Simulation summary

Cd2Mg2S3Se [Amm2, orthorhombic]
functional: DFT-HSE06
calculated smallest direct gap: 2.670 eV
hole mass (harmonic mean over directions): 0.516 m_e

PbGe3Si2N8 [R-3m]
functional: DFT-r2SCAN
remark: without LO-TO splitting
highest zone-center phonon frequency: 837 cm-1